Calculations on SnHfTa₂S₈ (P2/m) with rVV10 yield an average nearest-neighbor distance at the 6-coordinate Ta site of 2.506 Å. Calculations on Mg₂TaO₃ (C2/m) with DFT-r2SCAN yield an average nearest-neighbor distance at the 6-coordinate Ta site of 2.246 Å.